Calculated properties

Task: estimate the r2SCAN+rVV10 result for Ga5As3Se3 in No. 25.
Answer: calculated direct band gap 0.95 eV
In the lab, Ga2.5As1.5Se1.5 (alloy, sphalerite, F-43m) shows a band gap of 1.6 eV (conductivity and Hall vs temperature).